Simulation summary

| Formula | Symmetry | Case | Theory | Result |
|---|---|---|---|---|
| NbCo$_{2}$BaN$_{3}$ | P2$_{1}$/m | - | DFT (r2SCAN) | density 6.70 g/cm³; energy above competing phases 104 meV/atom; cohesive energy 5.27 eV/atom; states at Fermi level 0.31 per eV per atom |
| MgAgLaSe$_{3}$ | C2/m | - | r²SCAN+rVV10 | density 5.95 g/cm³; energy above competing phases 22 meV/atom; cohesive energy 4.38 eV/atom |
| CoRhSbAs3 | P21/c | no spin | r²SCAN+rVV10 | density 8.04 g/cm³; cohesive energy 4.17 eV/atom |
| RhSc$_{2}$FeCu$_{2}$O$_{7}$ | R3m | - | r²SCAN+U | density 5.19 g/cm³; energy above competing phases 32 meV/atom |